Q: What does GW (G0W0@PBE) give for alpha-CsPbI3 (space group Pm-3m)?
A: The calculated VBM–CBM gap is 2.18 eV.

Q: What does PBEsol give for lanthanum oxide (space group No. 164) (cell parameters taken from Nd2O3)?
A: The calculated VBM–CBM gap is 3.65 eV.
Experimentally, unstrained La2O3 (P-3m1) has a band gap of 6.0 eV (indirect, approximate).